freestanding (111)-oriented Hf$_{0.5}$Zr$_{0.5}$O$_2$ thin film 6 cation layers thick, cut from the ferroelectric orthorhombic Pca2_1 phase, polar axis c, Hf and Zr in alternate planes, with 1 × (OH⁻ added on the positive face and H⁺ added on the negative face), doped with 2 N for O and 1 O vacancy per 45 Å² cell, dopants in the middle layers
functional: LDA on r²SCAN+rVV10 geometries
remark: not checked against measurements; sensitive to the arrangement of H; its sign can depend on which middle layer the dopants took
change on doping in the vacuum-level step (polarization's positive face minus polarization's negative face): 0.11 eV

free-standing ($\bar{1}$11) slab of monoclinic (P21/c) Hf$_{0.5}$Zr$_{0.5}$O$_2$ with 6 cation layers, Hf and Zr in alternate planes, with 2 H2O taken up on each face, doped with 2 Y for Hf and 1 O vacancy per 44 Å² cell, dopants in the middle layers
functional: LDA on r²SCAN+rVV10 geometries
remark: not checked against measurements; sensitive to the arrangement of H; its sign can depend on which middle layer the dopants took
change on doping in the vacuum-level step (face with the higher vacuum level before doping minus face with the lower vacuum level before doping): -0.19 eV

freestanding (111)-oriented HfO$_2$ thin film 6 cation layers thick, cut from the ferroelectric orthorhombic Pca2_1 phase, polar axis c, 1×2 cell, with 2 × (OH⁻ added on the positive face and H⁺ added on the negative face), doped with 2 La for Hf and 1 O vacancy per 90 Å² cell, dopants in the middle layers
functional: r²SCAN on r²SCAN+rVV10 geometries
remark: not checked against measurements; sensitive to the arrangement of H; its sign can depend on which middle layer the dopants took
change on doping in the vacuum-level step (polarization's positive face minus polarization's negative face): -0.98 eV

freestanding (101)-oriented tetragonal HfO$_2$ (P42/nmc) thin film with a thickness of 6 cation layers, indexed on a 3.6 × 3.6 × 5.2 Å cell, with 2 H2O taken up on each face, doped with 1 Si for Hf per 45 Å² cell, dopants in the outermost cation layer at the face with the lower vacuum level before doping
functional: PBEsol on r²SCAN+rVV10 geometries
remark: not checked against measurements; includes the doped film's leaving its phase; sensitive to the arrangement of H
change on doping in the vacuum-level step (face with the higher vacuum level before doping minus face with the lower vacuum level before doping): 1.50 eV

freestanding (001)-oriented ZrO$_2$ thin film 6 cation layers thick, cut from the ferroelectric orthorhombic Pca2_1 phase, polar axis c, 1×2 cell, with 2 × (OH⁻ added on the positive face and H⁺ added on the negative face), doped with 2 Lu for Zr and 1 O vacancy per 53 Å² cell, dopants in the outermost cation layer at the polarization's positive face
functional: PBEsol on r²SCAN+rVV10 geometries
remark: not checked against measurements; sensitive to the arrangement of H
change on doping in the vacuum-level step (polarization's positive face minus polarization's negative face): 0.52 eV

a free-standing (111) film of 6 cation layers cut from polar orthorhombic (Pca21) ZrO2, polar axis c, with 1 × (OH⁻ added on the positive face and H⁺ added on the negative face), doped with 2 Gd for Zr and 1 O vacancy per 46 Å² cell, dopants in the middle layers
functional: LDA on r²SCAN+rVV10 geometries
remark: not checked against measurements; the doped film is only metastable; sensitive to the arrangement of H; its sign can depend on which middle layer the dopants took
change on doping in the vacuum-level step (polarization's positive face minus polarization's negative face): 0.53 eV